Task: estimate the GGA-PBEsol result for a (110) film of NiZn (about 8 Å thick).
Answer: density of states within about 0.2 eV of the Fermi level 0.488 states/eV per atom